Task: estimate the r²SCAN result for YPdPt (space group Cmcm).
Answer: energy of formation -1.06 eV per atom

Q: What does r²SCAN give for AgPdGaF$_{6}$ (space group #102)?
A: The energy of formation is -1.98 eV per atom.

Q: What does r²SCAN+rVV10 give for KSbSeS (space group #5)?
A: The energy of formation is -0.83 eV per atom.

Task: estimate the r²SCAN+rVV10 result for C$_{16}$H$_{16}$NO$_{2}$Ru (space group #2).
Answer: energy of formation -0.13 eV per atom

Q: What does r²SCAN give for Na$_{8}$HfP$_{4}$ (space group #227)?
A: The energy of formation is -0.66 eV per atom.

Task: estimate the r²SCAN+rVV10 result for AmCl3·6H2O (space group P2/c).
Answer: energy of formation -1.34 eV per atom

Q: What does r²SCAN give for Y3Ru2Al9 (space group Immm)?
A: The energy of formation is -0.61 eV per atom.

Task: estimate the r²SCAN result for Sr$_{2}$SeF$_{2}$ (space group #139).
Answer: energy of formation -3.44 eV per atom